Computed values

We ran N12 on Cd4HgS4Se (R3m) and found that its harmonic average of the effective mass of holes over crystal directions is 0.275 m_e.
We ran rVV10 on W2Mo3S6Se4 (Cm) and found that its harmonic average of the effective mass of holes over crystal directions is 0.818 m_e, its G_H is 33.72 GPa, its modulus of elasticity (Hill average) is 83.72 GPa and its Poisson's ratio from the Hill-averaged bulk and shear moduli is 0.241.
When Zn3CdAs4O14 (P1) is calculated with PBEsol, the harmonic average of the effective mass of holes over crystal directions is 1.698 m_e.
When a 2D sheet of AgPbI3 (Cmc21) (2 monolayers) is calculated with LDA, the harmonic average of the effective mass of holes over crystal directions is 1.253 m_e.
When a 2D sheet of ZrSn2S5Se (Cm) (2 monolayers) is calculated with r2SCAN+D3(BJ), the harmonic average of the effective mass of holes over crystal directions is 0.306 m_e.
We ran PBEsol on Hf2Ti4SiGeO16 (Immm) and found that its harmonic average of the effective mass of holes over crystal directions is 2.074 m_e, its median of the optical transition energies is 6.343 eV and its HfTi2GeO8–HfTi2SiO8 mixing energy (Cmmm endmembers as reference) is 1.980 meV per atom.
When Pb4Sn4Te5Se3 (Cm) is calculated with r2SCAN+rVV10, the harmonic average of the effective mass of holes over crystal directions is 0.228 m_e.
When MgCdSn2O6 (R3) is calculated with r2SCAN, the harmonic average of the effective mass of holes over crystal directions is 2.214 m_e, the G_H is 66.59 GPa, the modulus of elasticity (Hill average) is 174.4 GPa, the CdSnO3–MgSnO3 mixing energy (R-3 endmembers as reference) is 8.741 meV per atom, the Poisson's ratio from the Hill-averaged bulk and shear moduli is 0.310 and the speed of sound (longitudinal, polycrystalline) is 6.125 km/s.
We ran LAK on HfZr3Se8 (P1) and found that its harmonic average of the effective mass of holes over crystal directions is 0.337 m_e.
We ran r2SCAN on Sn2Pt2SSe7 (Cm) and found that its harmonic average of the effective mass of holes over crystal directions is 0.419 m_e.
We ran PBEsol on Cs2MgFeH6 (P-3m1) (remark: doubtful) and found that its harmonic average of the effective mass of holes over crystal directions is 9.150 m_e.
We ran HSE06 on Zn12Sb5As3O24 (P1) (remark: doubtful) and found that its harmonic average of the effective mass of holes over crystal directions is 7.164 m_e.
We ran MS-PBEl on InAl2PSb2 (Imm2) and found that its harmonic average of the effective mass of holes over crystal directions is 0.189 m_e.
When a 2D sheet of ZrSSe (P2/m) (4 monolayers) is calculated with r2SCAN+D3(BJ), the harmonic average of the effective mass of holes over crystal directions is 0.222 m_e.
We ran rev-vdW-DF2 on InAl5Se5S (Cm) and found that its harmonic average of the effective mass of holes over crystal directions is 0.386 m_e.
When Cs2CaICl3 (Immm) is calculated with WC (remark: doubtful), the harmonic average of the effective mass of holes over crystal directions is 1.691 m_e.
When RbKMg6Cd2P6 (Fmm2) is calculated with PBEsol (remark: doubtful), the harmonic average of the effective mass of holes over crystal directions is 0.785 m_e.
When Sc3BiSe4S2 (P21/m) is calculated with r2SCAN, the harmonic average of the effective mass of holes over crystal directions is 0.710 m_e and the Sc3BiS6–Sc3BiSe6 mixing energy (P21/m endmembers as reference) is 9.729 meV per atom.
We ran PBEsol on Tl2ZnSiTe4 (I-42m) (remark: doubtful: the gap is so narrow that the bands may be inverted) and found that its harmonic average of the effective mass of holes over crystal directions is 0.393 m_e.
When copper aluminum ditelluride (CuAlTe2) (Pm) is calculated with r2SCAN+D3(BJ), the harmonic average of the effective mass of holes over crystal directions is 0.352 m_e.
When a 2D sheet of SnPtO4 (C2/m) (2 monolayers) is calculated with HSE06+D3 (remark: doubtful), the harmonic average of the effective mass of holes over crystal directions is 2.571 m_e.
We ran vdW-DF3-opt1 on Cs4ZnAs2 (R-3m) and found that its harmonic average of the effective mass of holes over crystal directions is 1.190 m_e.
When Au8SiGeO8 (P-4) is calculated with r2SCAN, the harmonic average of the effective mass of holes over crystal directions is 1.413 m_e, the G_H is 12.48 GPa, the modulus of elasticity (Hill average) is 35.74 GPa, the Au4SiO4–Au4GeO4 mixing energy (P42/n endmembers as reference) is -0.221 meV per atom, the Poisson's ratio from the Hill-averaged bulk and shear moduli is 0.432 and the speed of sound (longitudinal, polycrystalline) is 3.088 km/s.
We ran r2SCAN+SOC on LaTlSSe (R3m) and found that its harmonic average of the effective mass of holes over crystal directions is 0.409 m_e.
When US2Cl2 (R-3m) is calculated with LDA+U, the harmonic average of the effective mass of holes over crystal directions is 1.375 m_e.
When potassium hexafluorohafnate (K2HfF6) (P-62m) is calculated with PBEsol (remark: doubtful), the harmonic average of the effective mass of holes over crystal directions is 7.786 m_e.
When a sheet of CuI (P-3m1) (3 layers) is calculated with v2-sregTM, the harmonic average of the effective mass of holes over crystal directions is 0.600 m_e.
When MgCd2HgTe4 (I-4) is calculated with PBEsol, the harmonic average of the effective mass of holes over crystal directions is 0.164 m_e, the G_H is 13.28 GPa, the modulus of elasticity (Hill average) is 35.87 GPa, the stiffness matrix element C11 is 50.84 GPa, the stiffness matrix element C12 is 34.94 GPa and the stiffness matrix element C13 is 34.74 GPa.
When K2PtTeSe (C2/m) is calculated with MS-PBEl (remark: doubtful), the harmonic average of the effective mass of holes over crystal directions is 1.539 m_e.
We ran vdW-DF-C09 on a 2D sheet of In4Se3S (remark: doubtful) and found that its harmonic average of the effective mass of holes over crystal directions is 4.393 m_e.
We ran GLLB-SC on Ga4SiGeTe2 (I-4) and found that its harmonic average of the effective mass of holes over crystal directions is 0.136 m_e.
We ran WC on Mg2Zn3S4Te (R3m) (remark: doubtful: the gap is so narrow that the bands may be inverted) and found that its harmonic average of the effective mass of holes over crystal directions is 0.354 m_e.